{"compound": "thermal ALD of Mo on Mo(110) using MoO2Br2 and SiH(CH3)3", "system": "doses: 10 Pa for 2 s then 100 Pa for 10 s, with 5 s purges", "method": "a mean-field microkinetic model on r2SCAN+rVV10//rev-vdW-DF2 (worse than guessing on published processes)", "remark": "this model missed its lab check; some by-products' volatility is assumed; saturation is unsure, as dense layers rebuild the surface; no growth of Mo, with solid C favoured; that may be false, as this functional puts deposition too far uphill; not yet steady", "net Mo deposition per ALD cycle at 100 °C [atoms/nm²]": 0.00}
{"compound": "thermal AB-cycle ALD of Mo3Si (A = Mo(CO)6, B = SiH3CH3) on Si-terminated Mo3Si(110)", "system": "doses: 10 Pa for 2 s then 100 Pa for 10 s, with 5 s purges", "method": "a mean-field microkinetic model on rev-vdW-DF2 (worse than guessing on published processes)", "remark": "this model missed its lab check; growth from the precursor alone may be false; the model has no sink for the precursor's carbon, so any that stays limits growth; saturation is unsure, as dense layers rebuild the surface; no growth of Mo3Si, with solid C favoured; that may be false, as this functional puts deposition too far uphill", "net Mo deposition per ALD cycle at 100 °C [atoms/nm²]": 0.00, "net Si deposition per ALD cycle at 100 °C [atoms/nm²]": 0.00, "net Mo deposition per ALD cycle at 300 °C [atoms/nm²]": 0.00, "net Si deposition per ALD cycle at 300 °C [atoms/nm²]": 0.00, "net Mo deposition per ALD cycle at 400 °C [atoms/nm²]": 0.00, "net Si deposition per ALD cycle at 400 °C [atoms/nm²]": 0.00}
{"compound": "thermal MoSi2 ALD on Si-terminated hexagonal MoSi2(10-11) using a MoF5/Si2H6 pulse sequence", "system": "doses: 10 Pa for 2 s then 100 Pa for 10 s, with 5 s purges", "method": "a mean-field microkinetic model on optB88-vdW//rev-vdW-DF2 (worse than guessing on published processes)", "remark": "this model missed its lab check; some by-products' volatility is assumed; saturation is unsure, as dense layers rebuild the surface; self-limited growth; the amount may depend on the film's assumed reach", "net Mo deposition per ALD cycle at 200 °C [atoms/nm²]": 12, "net Si deposition per ALD cycle at 200 °C [atoms/nm²]": 23, "net Mo deposition per ALD cycle at 300 °C [atoms/nm²]": 14, "net Si deposition per ALD cycle at 300 °C [atoms/nm²]": 28, "net Mo deposition per ALD cycle at 400 °C [atoms/nm²]": 18, "net Si deposition per ALD cycle at 400 °C [atoms/nm²]": 35}